Within HSE06 ΔSCF, an O atom (bonded to 2 Ge at 1.74 to 1.80 Å with an angle of 167°; 1.8 Å from the defect's centre; 0.5 Å into the Ge from the interface) at a Ge dangling bond (backed by two Ge and one O) (charge -1; 0.3 Å into the Ge from the interface) in a stack of GeO2 on (001) germanium (remark: atoms' shifts narrowly missed their lab check; one small model of the interface) is found to have an O 1s CLS vs. the same atom with the defect absent of -0.80 eV. AlAs (F-43m) with Mg replacing 1.56% of the Al atoms (3.4×10²⁰ cm⁻³) (neutral dopants in a periodic supercell, undoped r2SCAN lattice parameters, without SOC) was studied in LAK on r2SCAN geometries (remark: not checked against measurements), where its Fermi velocity relative to that of the undoped band, corrected for supercell zone folding equals 0.89, its Bloch character of the unfolded band at the Fermi energy equals 82 %, its Mg-derived fraction of the band at the Fermi level EF equals 1.0 % and its site-projected band weight at the Fermi surface (replaced atom, before doping) equals 0.3 %. Within harmonic transition-state theory on RPBE//rev-vdW-DF2, the reaction Rh(acac)(cod)* → Rh(acac)* + cod* on Rh(111) precovered with 15.9 Zn per nm² (1.57 nm² cell, acac: acetylacetonate, cod: 1,5-cyclooctadiene) (remark: only an estimate, as no saddle converged; may be too fast, as any rise to the separated fragments isn't counted) is found to have a common logarithm of the reaction probability per molecule striking the surface from the gas at 300 °C of -27.4. A Zn atom (neighbours O at 1.94, 1.96 and 1.97 Å; H at 1.64 Å; nearest metal Zn at 2.89 Å; 1.64 Å from the defect) at an O vacancy holding one H (charge -1; as H on metal; the missing O was bonded to 2 In and 2 Zn; nearest metals In at 1.6 Å, In at 2.0 Å, Zn at 2.1 Å, Zn at 3.2 Å and Zn at 3.5 Å) in non-crystalline In–Ga–Zn oxide with [In]:[Ga]:[Zn] = 5:1:3 was studied in LAK on r2SCAN geometries (remark: such values missed their lab check; a learned potential made the glass; metals trap two of the electrons, and in HSE06 such forms are almost never as stable as charge +1), where its ⁶⁷Zn C_Q equals 10.6 MHz and its ηQ equals 0.22.